Simulation summary

B6P3AsSb2 (P3m1, trigonal)
functional: PET-MAD-S 1.6 (machine-learned potential)
E_f: 0.0 eV/atom

CaYAu2Sn2 (P-3m1)
functional: GGA-PBEsol
E_f: -0.8 eV/atom

lanthanum tin niobium oxide LaSn2NbO6 (R-3, rhombohedral)
functional: LAK
remark: doubtful: it includes the strain energy of another functional's geometry
E_f: -2.4 eV/atom

intermetallic TaAg3Al2 (P6_3/mmc, hexagonal)
functional: r²SCAN
E_f: 0.1 eV/atom

SiSb4S7 (P-3m1, trigonal)
functional: LDA
remark: doubtful: it includes the strain energy of another functional's geometry
E_f: -0.3 eV/atom

intermetallic CoPb2 (Fddd, orthorhombic)
functional: PET-OMat-S (machine-learned potential)
E_f: 0.3 eV/atom

Ba2AgAuIn (Pmmn)
functional: SCAN+rVV10
remark: doubtful: it includes the strain energy of another functional's geometry
E_f: -0.6 eV/atom

K5AgO2Se (P4/mmm, tetragonal)
functional: GGA-PBEsol
E_f: -1.0 eV/atom

calcium hafnium oxide Ca4Hf3O10 (I4/mmm, tetragonal)
functional: AM05
remark: doubtful: it includes the strain energy of another functional's geometry
E_f: -3.3 eV/atom

YScH2ClI3 (P3m1, trigonal)
functional: rVV10
E_f: -1.5 eV/atom

Al7P6Sb (Cm, monoclinic)
functional: PET-OMAD-S (machine-learned potential)
E_f: -0.5 eV/atom

intermetallic SrYMg4Co2 (Amm2, orthorhombic)
functional: GGA-PBEsol
E_f: 0.1 eV/atom

intermetallic Sc3PtAu2 (P4/mmm, tetragonal)
functional: LDA
E_f: -1.0 eV/atom

Cu9Se8 (Fm-3m)
functional: GGA-PBEsol
E_f: -0.1 eV/atom

GeSi3C3 (R3m)
functional: MS-B86bl
remark: doubtful: it includes the strain energy of another functional's geometry
E_f: 0.5 eV/atom

calcium indium arsenide Ca3In2As4 (C2/m, monoclinic)
functional: GGA-PBEsol
E_f: -0.8 eV/atom